Computed values

Crystal  Case  Functional  Remark  Result
tetragonal (P42/nmc) HfO2 with Ca on 6.25% of the cation sites and compensating vacancies on 3.12% of the O sites  clamped to the polar phase's (111) plane at -2% biaxial strain, in its own lowest orientation, one quasi-random Hf30Ca2O62 cell  HSE06 on r2SCAN+rVV10 geometries  not checked against measurements; the tetragonal cell is distorted, and is tetragonal only on average  calculated bandgap energy (counting any defect levels) 5.71 eV
2H-tungsten disulphide  Ni dopant on a W site (NiW)  r2SCAN+rVV10  this charge state isn't settled  net atomic charge of Ni from Bader analysis, defect charge state 0 0.57 e; net atomic charge of Ni from Bader analysis, defect charge state -2 0.56 e
gas-phase ion-pair dissociation e⁻ + SnHI₃ → SnHI₂⁺ + I⁻ + e⁻  -  PBE0-D3(BJ)//ωB97X-D3(BJ)  not checked against measurements  0 K thermochemical limit for the reaction 7.11 eV
α-cristobalite SiO2(101) with 4.9 single silanols per nm²  surface O atom (bonded to H and Si, and to Zr of the adsorbate; 0.1 Å above the adsorbate-free surface's top heavy atom) beside the adsorbed product of the step O-H* + Zr(NMe2)4 → O-Zr(NMe2)3* + HNMe2, coverage 0.61 per nm²  HSE06 ΔSCF on r2SCAN+rVV10 geometries  its lab check passed, but had no case like this; the product may have lower forms  EB(O 1s) (adsorbate-free surface E_vac = 0, calibrated to one experimental line) 538.96 eV; O 1s core-level shift with respect to the substrate line 1.01 eV
interstitial H near the interface of SiO2 on Si0.75Ge0.25(001) strained to Si  6.8 Å into the Si0.75Ge0.25 from interface 2, bonded to 1 Ge + 1 Si at charge +1, bonded to 1 Si at charge -1  HSE06  one site in one model; its depth differs with its charge  total spin magnetization in charge state -1 0.00 Bohr magnetons; minimum bond length at the H atom (H–Si bond), charge state -1 1.695 Å; IAO partial charge on H (charge state -1) -0.23 e
amorphous indium zinc oxide with an atomic In:Zn ratio of 1:1  Zn atom (bonded to 4 O at 1.88 to 2.06 Å), defect-free, quenched sample 4  LAK on r2SCAN geometries  such values missed their lab check; a learned potential made the glass  ⁶⁷Zn C_Q -30.9 MHz
GaN (gallium(III) nitride)  F–O complex (Fᵢ–O_N), charge 0, atom: Ga with 1 F at 1.89 Å and 3 N at 1.91 to 1.93 Å, 1.9 Å from the defect  PBEsol ΔSCF on r2SCAN geometries  such values missed their lab check, which had only other elements  Ga 2p core-level shift relative to the perfect crystal 0.48 eV
*CHC(C)OH → *CHC(C)O + *H over Cu(111)  -  harmonic transition-state theory on RPBE//rev-vdW-DF2  -  log10(kf/s⁻¹) at 200 °C -2.6; log10(kf/s⁻¹) at 300 °C 0.2; log10(kf/s⁻¹) at 400 °C 2.2; common logarithm of the rate constant of the back reaction in s⁻¹ per site, at 300 °C and unit coverages 4.5
SiCl₂ adsorbate on NiSi₂(111), Si-terminated  -  optB88-vdW//rev-vdW-DF2  the same calculation in rev-vdW-DF2 missed its lab check on binding energies  harmonic free energy of adsorption at 10 Pa and 200 °C -0.48 eV; harmonic free energy of adsorption at 10 Pa and 300 °C -0.22 eV; harmonic free energy of adsorption at 10 Pa and 400 °C 0.03 eV
reaction CH₂CHCCH₂* + O* → CH₂CCHCH* + OH* on the Rh(111) surface  -  rev-vdW-DF2  -  C–H distance in the transition state, breaking bond 1.42 Å; forming H-O bond distance at the TS 1.31 Å; modulus of the imaginary harmonic frequency of the transition structure on a rigid slab 1642 cm^-1; q_Bader(ads) at the TS -1.00 e; zero-point vibrational energy correction to the forward reaction barrier -0.18 eV
gaseous AlH2(acac)  10 Pa in 100 Pa of N2, acac: acetylacetonate  unimolecular rate theory on PBE0-D3(BJ)  the same calculation in ωB97M-V missed its lab check on main-group rates  log10 of the total rate of unimolecular breakdown in one step, in s⁻¹, at 100 °C -13.8; log10 of the total rate of unimolecular breakdown in one step, in s⁻¹, at 200 °C -8.2; log10 of the total rate of unimolecular breakdown in one step, in s⁻¹, at 300 °C -4.5; log10 of the total rate of unimolecular breakdown in one step, in s⁻¹, at 400 °C -1.9; T(k_tot = 0.01 s⁻¹) for one-step unimolecular decomposition 395 °C
reactant complex of the gas-phase abstraction Rh(EtCp)(chd) + H → Rh(cyclo[C(CH2CH2)CHCHCHCH])(chd) + H2  doublet; chd: 1,3-cyclohexadiene  ωB97X-D3(BJ)  -  S − ΣS(free reactants) at 298 K, 1 bar -90.2 J/(mol K); internuclear distance R(Rh–H) of the additional bond between the two reactant fragments 1.56 Å; Rh-H MBO (additional reactant–reactant bond) 0.88; Hirshfeld group charge Q of the atoms originating from the first reactant 0.10 e; net unpaired spin population on the atoms from the first reactant 0.98